Simulation summary

| Compound | Symmetry | Case | Functional | Remark | Result |
|---|---|---|---|---|---|
| gas-phase ion-pair formation e⁻ + SbCl2(SMe) → SbCl2⁻ + SMe⁺ (rearranged) + e⁻ | - | - | CCSD(T)//ωB97X-D3(BJ) | not checked against measurements; a ground state's spin is unsure | thermochemical reaction threshold ΔE(0 K) 8.52 eV |
| substitutional N on an O site with added H near the amorphous HfO2/amorphous InGa3Zn2O8 interface | - | a-InGa3Zn2O8 side of interface 1, d = 2.3 Å | HSE06 | one site in one model; the passivant doesn't stay bonded at the defect; its depth differs with its charge; this method missed its lab check | isotropic 14N hyperfine parameter at the most spin-polarized atom in charge state +5 44.2 MHz |
| pristine GaP(110) | - | reaction Zn (adatom) + Ga (top layer) → Zn (top layer) + Ga (adatom) (incorporation of an adatom), lateral cell size 1.25 nm² | r²SCAN+rVV10 | its k-points omit Γ, so the gap may be too wide | highest occupied level of the slab (with Zn as an adatom, relative to vacuum) -5.40 eV; lowest unoccupied level of the slab (with Zn as an adatom, relative to vacuum) -3.72 eV; highest occupied level of the slab (with Zn in the top layer, and the Ga atom that it displaced as an adatom nearby, relative to vacuum) -5.49 eV; lowest unoccupied level of the slab (with Zn in the top layer, and the Ga atom that it displaced as an adatom nearby, relative to vacuum) -3.69 eV |
| bare β-Si3N4(10-10) | - | C atom (in CH3; bonded to 3 H, and to Si of the surface; one of 2 alike) of reacted AlMe3 (split into CH3Al (on N) and 2 × CH3 (on Si)), coverage 0.76 per nm² | PBEsol ΔSCF on r²SCAN+rVV10 geometries | not checked against measurements; other products may be lower | C 1s binding energy shift relative to C bonded to 3 H and Al in gas-phase trimethylaluminum 0.63 eV |
| AlN in the NaCl (B1) structure containing 12.5% lithium and 25% silicon on the metal sites | - | zero stress, one Al30Si12Li6N48 special quasirandom structure (SQS) | r²SCAN+rVV10 | the same calculation in HSE06 missed its lab check | computed band gap (counting any defect levels) 3.64 eV |
| thermal ALD cycle Ru(Me-amd)2(CO)2 / purge / O2 / purge for Ru on Ru(10-15) | - | doses: 10 Pa for 2 s then 100 Pa for 10 s, with 5 s purges, Me-amd: N,N'-dimethylacetamidinate | a mean-field microkinetic model on optB88-vdW//rev-vdW-DF2 (worse than guessing on published processes) | this model missed its lab check; every site acts as a step edge in the model; the precursor already loosens a ligand as it lands; the model has no sink for the precursor's carbon, so any that stays limits growth; saturation is unsure, as dense layers rebuild the surface; self-limited growth; growth that counts as self-limited may still rise with the dose | net Ru GPC at 300 °C 26 atoms/nm²; net Ru GPC at 400 °C 20 atoms/nm² |
| hexagonal La2O3 | P-3m1 | Fe on La's site, charge +2, spin 7/2, about Cs symmetry, nucleus: Fe with 4 O at 1.91 Å, part of the defect and with the most spin | HSE06 | - | atomic spin population (Voronoi partitioning) 4.194 electrons; s-orbital spin population in the atom's PAW sphere 0.015 electrons; N_p↑ − N_p↓ in the atom's PAW sphere 0.055 electrons; N_d↑ − N_d↓ in the atom's PAW sphere 4.052 electrons |
| α-Al2O3 | R-3c | C_Al–Ga_Al, charge 0, spin 1/2, about C1 symmetry, nucleus: O with 4 Al at 1.84 to 1.97 Å, 2.57 Å from the atom with the most spin | HSE06 | this charge is never the stable one | ¹⁷O principal hyperfine coupling constant (smallest in magnitude) -3.70 MHz; oxygen-17 hyperfine interaction tensor eigenvalue with the middle absolute value -3.90 MHz; largest-magnitude principal value of the ¹⁷O hyperfine tensor -11.9 MHz; core contribution to the ¹⁷O Fermi contact term 1.70 MHz |